First-principles data

| crystal | symmetry | system | theory | result |
|---|---|---|---|---|
| Ra3Cr2S6 | R-3c | - | Boltzmann equation in r²SCAN | coherence fraction κC/(κP + κC) at 300 K from r2SCAN BTE calculations 11.44 %; mean relative phonon linewidth at 300 K (r2SCAN) 2.3 % |
| lead-tin yellow type I (Pb2SnO4) | P42/mbc, #135 | temperature: 300 | HSE06 | HSE06 κph(300 K) along the crystallographic c axis from the Peierls–Boltzmann equation 5.93 W m⁻¹ K⁻¹ |
| trigonal K2BaO2 | P-3m1, #164 | - | r²SCAN+rVV10 | calculated density 3.96 g cm⁻³; decomposition energy (negative if stable) 40 meV per atom; cohesive energy of the solid 3.77 eV per atom |
| rhombohedral Li3MgZn | R3m, #160 | - | r2SCAN | shear modulus 13 GPa; modulus of elasticity 34 GPa |